{"compound": "Cu1 Gd1 Ge1", "space_group": "P6₃/mmc", "method": "GGA-PBEsol", "length of lattice vector a [Å]": 4.193, "unit-cell parameter c [Å]": 7.457, "density [g/cc]": 8.581, "average nearest-neighbor distance [Å]": 2.633}
{"compound": "C₁₀H₄F₂O₂Te", "space_group": "Pnma", "method": "HSE06+D3", "remark": "doubtful: two programs disagree under rVV10", "length of lattice vector a [Å]": 20.31, "unit-cell parameter c [Å]": 4.156}
{"compound": "Co3 Cu6 Ti1 Zr2", "space_group": "Fmmm", "system": "-1.6% isotropic strain within the (001) plane", "method": "r²SCAN", "length of lattice vector a [Å]": 4.936, "b-axis length [Å]": 8.089, "unit-cell parameter c [Å]": 15.42, "density [g/cc]": 8.504, "average nearest-neighbor distance [Å]": 2.466, "minimum first-shell coordination distance d_min of Ti [Å]": 2.468}
{"compound": "Al6 Cu1 Pt1", "space_group": "P4/mmm", "system": "at 3 GPa", "method": "r²SCAN", "length of lattice vector a [Å]": 3.920, "unit-cell parameter c [Å]": 7.581, "density [g/cc]": 5.994, "average nearest-neighbor distance [Å]": 2.656, "minimum first-shell coordination distance d_min of Al [Å]": 2.617, "maximum first-shell Al–neighbour separation r_max [Å]": 2.840}
{"compound": "Ag3 Al2 Cu3 Ni2", "space_group": "Pm", "method": "r²SCAN", "length of lattice vector a [Å]": 4.639, "b-axis length [Å]": 2.745, "unit-cell parameter c [Å]": 10.84, "density [g/cc]": 8.264, "average nearest-neighbor distance [Å]": 2.554, "conventional unit-cell parameter β [deg]": 93.51}
{"compound": "Hf3 In2", "space_group": "R-3m", "system": "at 2 GPa", "method": "r²SCAN", "length of lattice vector a [Å]": 4.917, "unit-cell parameter c [Å]": 15.21, "density [g/cc]": 11.97, "average nearest-neighbor distance [Å]": 2.945, "minimum first-shell coordination distance d_min of In [Å]": 2.871, "maximum first-shell In–neighbour separation r_max [Å]": 3.590}
{"compound": "Cd2 Hg1 S2 Te1", "space_group": "Cm", "method": "HSE", "length of lattice vector a [Å]": 14.36, "b-axis length [Å]": 4.330, "unit-cell parameter c [Å]": 6.103, "density [g/cc]": 5.962, "average nearest-neighbor distance [Å]": 2.601, "conventional unit-cell parameter β [deg]": 115.0}
{"compound": "ordered InGa₀.₅Al₀.₅O₃", "space_group": "Cm", "system": "-0.5% isotropic strain within the (010) plane", "method": "r²SCAN", "length of lattice vector a [Å]": 12.25, "b-axis length [Å]": 3.206, "unit-cell parameter c [Å]": 5.918, "density [g/cc]": 6.074, "average nearest-neighbor distance [Å]": 1.908, "minimum first-shell coordination distance d_min of O [Å]": 1.764}